Simulation summary

GGA-PBE run on InAlCO (11-20) (P3m1, No. 156), 6.8 Å thick layer (remark: doubtful) finished: density of states within about 0.2 eV of the Fermi level = 0.123 states/eV per atom
GGA-PBE run on Cu (Fm-3m), (111) surface, 8.2 Å film finished: density of states within about 0.2 eV of the Fermi level = 0.343 states/eV per atom
revPBE run on Ta2WSi6, (001) film, approximately 13 Å in thickness, {0001}-oriented in the parent hexagonal frame, vanadium in place of the outermost tantalum finished: density of states within about 0.2 eV of the Fermi level = 0.554 states/eV per atom, spin polarisation near the Fermi level = -17.19 %, largest spin moment on one atom = 1.052 μB
GGA-PBE run on NiCu2Al (11-20) (P3m1, No. 156), 8.0 Å thick layer finished: density of states within about 0.2 eV of the Fermi level = 0.571 states/eV per atom
vdW-DF-C09 run on Ni2Cu3 (Immm), (001) surface, 12.4 Å film (remark: doubtful) finished: density of states within about 0.2 eV of the Fermi level = 0.867 states/eV per atom
DFT-LDA run on Ag, (001) film, roughly 12 Å in thickness, outermost Ag sites occupied by Pt finished: density of states within about 0.2 eV of the Fermi level = 0.656 states/eV per atom
GGA-PBEsol run on CoCu (11-20) (P-6m2, No. 187), 7.4 Å thick layer finished: density of states within about 0.2 eV of the Fermi level = 1.148 states/eV per atom, spin polarisation near the Fermi level = -66.83 %, largest spin moment on one atom = 1.823 μB
r²SCAN run on TaMoCo2 (110) (Pmmm, No. 47), 8.6 Å thick layer finished: density of states within about 0.2 eV of the Fermi level = 1.139 states/eV per atom
GGA-PBE run on rock-salt InN (001) (Fm-3m, No. 225), 4.6 Å thick layer finished: density of states within about 0.2 eV of the Fermi level = 0.103 states/eV per atom
MS2 run on Cu2SnBi (P-6m2), (11-20) surface, 4.2 Å film (remark: doubtful) finished: density of states within about 0.2 eV of the Fermi level = 0.386 states/eV per atom
GGA-PBE run on Hf3WO8 (Cmmm), (100) surface, 3.4 Å film finished: density of states within about 0.2 eV of the Fermi level = 0.969 states/eV per atom
GGA-PBE run on Hf2TiC3 (001) (Immm, No. 71), 4.8 Å thick layer finished: density of states within about 0.2 eV of the Fermi level = 0.449 states/eV per atom
rSCAN run on K, (001) film, thickness: approx. 8 Å finished: density of states within about 0.2 eV of the Fermi level = 0.888 states/eV per atom
GGA-PBE run on Pt2STe (R3m), sheet, 3 layers finished: density of states within about 0.2 eV of the Fermi level = 0.519 states/eV per atom
PBE+D3(BJ) run on HfSe2 (P63/mmc) (remark: doubtful) finished: density of states within about 0.2 eV of the Fermi level = 0.158 states/eV per atom
r²SCAN run on CrSi2-type TaGe2 (0001), 11.2 Å thick layer finished: density of states within about 0.2 eV of the Fermi level = 0.663 states/eV per atom